ZrHfSi$_{2}$O$_{8}$ in I$\bar{4}$m2, substitutional antimony on the silicon site (site 2 of 2), 16.7% Sb / GGA-PBE (remark: doubtful: the moment doesn't fit the electron count, so bands are partly filled on this k-mesh) / net spin magnetic moment per cell 0.878 μB / maximum local spin moment 0.512 μB
TiPt2S2Se4 in Cm, sheet, 2 layers / r2SCAN+D3(BJ) / mean nearest-neighbour distance 2.437 Å / separation of the outermost nuclei along the surface normal 8.970 Å / average layer spacing d$_{avg}$ 5.824 Å